First-principles data

formula & space group & system & method & remark & result & measured \\
\hline
NiCuAl$_{2}$ & P4mm, no. 99 & - & r2SCAN & - & density 5.765 g/cm³; mean distance to the nearest neighbour 2.455 Å; lattice constant a 3.124 Å; lattice constant c 5.200 Å; mean distance from the Ni site to its 12 nearest neighbours 2.643 Å & - \\
BaTi$_{2}$SnS$_{6}$ & P4/mmm, no. 123 & at 1 GPa & PBE & doubtful & density of states within about 0.2 eV of the Fermi level 0.248 states/eV per atom & - \\
Cd$_{4}$ZnSeS$_{4}$ & Cm, no. 8 & +2.4% uniaxial strain along [010] & BLYP & - & volume 27 Å³ per atom & - \\
tungsten carbide (WC) & P6$_{3}$mc, no. 186 & - & PBEsol & - & density 13.04 g/cm³; mean distance to the nearest neighbour 2.000 Å; lattice constant a 3.122 Å; lattice constant c 23.62 Å; mean distance from the W site to its 4 nearest neighbours 2.029 Å & WC (hexagonal, P-6m2): density = 15630 kg/m³ \\